First-principles data

When Sc3Pd2Zn in No. 123 is calculated with HSE06 hybrid DFT (remark: doubtful: the average over energy may be far from the value at the Fermi level itself, and can even change the other way), the electronic DOS in a window of about ±0.2 eV centered on the Fermi energy is 0.527 states/eV per atom.

When ZrMoSe3Te in P3m1 (-1% biaxial strain in the (0001) plane) is calculated with TPSS, the electronic DOS in a window of about ±0.2 eV centered on the Fermi energy is 0.435 states/eV per atom.

We ran r2SCAN+rVV10 on PtPbBiO6 in P312 (+1.2% biaxial strain in the (0001) plane) and found that its electronic DOS in a window of about ±0.2 eV centered on the Fermi energy is 0.312 states/eV per atom.

We ran HSE06 hybrid DFT on Au3Pt in No. 139 and found that its electronic DOS in a window of about ±0.2 eV centered on the Fermi energy is 0.253 states/eV per atom and its average Fermi velocity is 11.50 10⁵ m/s.

We ran HISS+SOC on Co2HfSi2 in No. 139 and found that its electronic DOS in a window of about ±0.2 eV centered on the Fermi energy is 0.261 states/eV per atom.

When Hf2MnAu in No. 123 is calculated with TPSS, the electronic DOS in a window of about ±0.2 eV centered on the Fermi energy is 0.725 states/eV per atom and the average Fermi velocity is 3.886 10⁵ m/s.

We ran r2SCAN meta-GGA on Ni3In in No. 194 (+3% biaxial strain in the (11-20) plane) and found that its electronic DOS in a window of about ±0.2 eV centered on the Fermi energy is 0.908 states/eV per atom, its spin polarisation in the vicinity of the Fermi level is -58.37 %, its largest atomic spin magnetic moment is 0.371 μB, its elastic strain energy is 19.19 meV per atom and its average in-plane stress (tensile positive) is 7.762 GPa.

We ran DFT-LDA on Sc6AlSn in P4/mmm and found that its electronic DOS in a window of about ±0.2 eV centered on the Fermi energy is 1.732 states/eV per atom.

We ran HSE06 hybrid DFT on LaCu2Zn2 in No. 139 (+3% biaxial strain in the (110) plane) and found that its electronic DOS in a window of about ±0.2 eV centered on the Fermi energy is 0.502 states/eV per atom, its elastic strain energy is 5.233 meV per atom and its average in-plane stress (tensile positive) is 2.063 GPa.

We ran DFT-LDA on NbTiSi in No. 139 (on the lattice of HfTiSi) and found that its electronic DOS in a window of about ±0.2 eV centered on the Fermi energy is 0.768 states/eV per atom.

When AuAgCu in No. 107 is calculated with r2SCAN+SOC, the electronic DOS in a window of about ±0.2 eV centered on the Fermi energy is 0.280 states/eV per atom and the average Fermi velocity is 10.87 10⁵ m/s.

When Y4Si2N in No. 139 is calculated with HISS, the electronic DOS in a window of about ±0.2 eV centered on the Fermi energy is 0.629 states/eV per atom.